Computed values

Compound; Functional; Valence-band edge of PbSnO3 above that of La0.5Y0.5ScO3 [eV]; Calculated band gap of PbSnO3 [eV]; Calculated band gap of La0.5Y0.5ScO3 [eV]
PbSnO3/La0.5Y0.5ScO3 on La0.5Y0.5ScO3(001); a dielectric-dependent hybrid with spin–orbit coupling; 0.382; 3.179; 6.313